Simulation summary

We ran the study of doping limits (r2SCAN, against HSE06's band edges) on Ag3AsSe4 in I-42m and found that its n-type doping limit below the conduction-band bottom is -0.128 eV and its p-type doping limit above the valence-band top is 0.13 eV.
When CaBiO3 in R3 is calculated with r2SCAN+rVV10, the shear modulus is 48 GPa and the Young's modulus is 125 GPa.
When Ta2N in P4/nmm, #129 is calculated with r2SCAN, the density is 15.86 g/cm³, the energy above competing phases is 204 meV/atom, the cohesive energy is 7.73 eV/atom and the states at Fermi level is 0.50 per eV per atom. Measurements on Ta2N (P63/mmc) find a cohesive energy of 7.98 eV per atom (atomization enthalpy at 298 K, thermochemical cycle). Measurements on Ta2N (hexagonal) find a density of 15.8 g/cm³.
We ran r2SCAN on CoP2 in P21/c, #14 and found that its net moment is 0.00 μB per atom.
When Ba4CaMgSi8B4O28 in Cm, #8 is calculated with PBE0, the volume is 13.1 Å³ per atom.
We ran r2SCAN on Ce3Bi2S in Immm, #71 (remark: the magnetic order is undecided) and found that its net moment is 0.58 μB per atom.
We ran r2SCAN on Ca2Pd2Si in Fdd2 and found that its computed band gap is 0.00 eV.
We ran r2SCAN+rVV10 on OsAl31Sb8As24 in Cm, #8 and found that its net moment is 0.00 μB per atom.
We ran r2SCAN on CaMg5 in P-62m, #189 and found that its net moment is 0.00 μB per atom.
We ran HSE06 with spin-orbit coupling on layered LiNbO2 and found that its excess of the least direct gap over the band gap by HSE06 with spin-orbit coupling is 0.00 eV and its narrowing of HSE06's band gap by spin-orbit coupling is 0.06 eV.
When TaBe12 in I4/mmm, #139 is calculated with RPBE, the adsorption energy of H by RPBE is -0.77 eV.
When SrCuScTe3 in Cmcm, #63 is calculated with HSE06, the computed least direct gap is 1.22 eV and the computed band gap with spin-orbit coupling is 0.66 eV.
We ran the study of doping limits (r2SCAN+rVV10, against HSE06's band edges) on BeSiSb2 in I-42d and found that its n-type doping limit below the conduction-band bottom is 0.28 eV and its p-type doping limit above the valence-band top is -0.24 eV.
We ran r2SCAN+D4 on Ge4Se9 in Pca21, #29 and found that its net moment is 0.00 μB per atom.
We ran r2SCAN on Bi3AlO6 in Cmc21, #36 and found that its volume is 15.0 Å³ per atom.
We ran HSEsol on Ga2Te5 in I4/m, #87 and found that its volume is 30.6 Å³ per atom.
We ran r2SCANh on Ba15MgSn8O32 in Cm, #8 and found that its net moment is 0.00 μB per atom.
When Zn2BeO3 in Cmc21, #36 is calculated with TASK, the computed excess of the least direct gap over the band gap in TASK is 0.00 eV.
We ran HSE06 on Bi3Cu4ScW8O32 in P-1, #2 and found that its net moment is 0.00 μB per atom.
We ran r2SCAN+rVV10 on ordered Cd0.25Zn0.75Te in R3m, #160 and found that its density is 5.71 g/cm³, its energy above competing phases is 15 meV/atom and its cohesive energy is 2.55 eV/atom.
When RaGd2O4 in Pnma, #62 is calculated with HSE06, the computed band gap is 4.78 eV.
We ran r2SCAN on TlAl7Te16O44 in P1 and found that its volume is 14.8 Å³ per atom.
When a (10-10) slab of CuZn35O36 in P3m1, #156 is calculated with r2SCAN, the surface energy is 1.06 J/m².
We ran r2SCAN on MoGeAs in C2/m, #12 and found that its energy of formation is -0.16 eV per atom.